C2Cl4F2 (C2/m)
functional: r²SCAN+D4
modulus of rigidity: 4 GPa
elastic modulus (E): 10 GPa

AlNi3Ca3 (Cmcm)
functional: r2SCAN meta-GGA
computed bandgap: 0.00 eV

HfTaN (P4/nmm)
functional: Eliashberg theory (on r²SCAN's linear response, with PBEsol's spin-orbit correction)
Sommerfeld constant from r2SCAN with any spin-orbit coupling correction included: 5.12 mJ/(mol K²)
anisotropic Migdal–Eliashberg critical temperature Tc (r²SCAN, SOC-corrected where applicable): 5.5 K
λe-ph: 0.65
isotropic Eliashberg Tc (r2SCAN, SOC-corrected where applicable): 4.1 K
superconducting gap variation across the Fermi surface (r2SCAN, SOC-corrected where applicable): 96 %
intrinsic London penetration depth from r²SCAN, with any correction for spin-orbit coupling: 53 nm

Hf3As2 (Pnma), (001) surface
functional: r2SCAN meta-GGA
work function: 3.74 eV

chalcopyrite InAgTe2
functional: HSE06 hybrid DFT
computed min. direct gap: 0.99 eV
measured: smallest direct gap 1.12 eV (300 K, absorption)

Mg2AgLaF8 (I4/mmm), (211) surface plane
functional: r2SCAN meta-GGA
remark: perhaps lowered by a distortion
surface energy γ: 0.19 J m⁻²

FeMn5 (Cmmm)
functional: r²SCAN+DMFT at 600 K with a fixed double counting, paramagnetic, with an assumed rate for phonons
electrical resistivity at 600 K from dynamical mean-field theory: 103 uOhm cm
paramagnetic DMFT Seebeck coefficient at 600 K: -1 uV/K

Ta6Si5 (Ibam)
functional: r2SCAN meta-GGA
ρ: 11.97 g/cm³
formation energy with respect to competing phases: 91 meV/atom
cohesive energy per atom: 6.98 eV atom⁻¹
DOS(EF): 0.44 per eV per atom

Mn(IO3)2 (P21)
functional: r²SCAN+U
remark: without scattering by spins
lattice thermal conductivity along the a axis at 300 K from the Boltzmann transport equation with r2SCAN+U: 2.24 W m-1 K-1
lattice thermal conductivity along the b axis at 300 K (BTE, r2SCAN+U): 1.18 W m-1 K-1
phonon thermal conductivity in the c direction at 300 K from the BTE with r2SCAN+U force constants: 2.11 W m-1 K-1
phonon thermal conductivity κph in the direction where it is highest, from the Boltzmann equation with r2SCAN+U at 300 K: 2.26 W m-1 K-1
r2SCAN+U BTE mean phonon thermal conductivity at 300 K neglecting phonon-isotope scattering: 1.84 W m-1 K-1

Zn2CaSr (Pmc21)
functional: anisotropic Eliashberg theory in r²SCAN
anisotropic Migdal–Eliashberg critical temperature Tc (r²SCAN, SOC-corrected where applicable): 0.2 K

AlNaK2P2 (Ibam), (010) surface plane
functional: r2SCAN meta-GGA
E_vac − E_VBM: 1.88 eV

AlIn3P4 (P-43m)
functional: r2SCAN meta-GGA
B0: 74 GPa

Sc3AsSe2 (P-3m1)
functional: r2SCAN meta-GGA
modulus of rigidity: 53 GPa
elastic modulus (E): 131 GPa

RuNb8 (Fmmm)
functional: r²SCAN+rVV10
cell volume per atom: 17.3 Å3/atom

Co3Fe13 (P4/mmm), (110) surface plane
functional: r2SCAN meta-GGA
surface energy γ: 2.62 J m⁻²

Ba3In2O6 (I4/mmm)
functional: r²SCAN, of the electrons alone, at long wavelengths
Δn: 0.065
refraction index: 2.059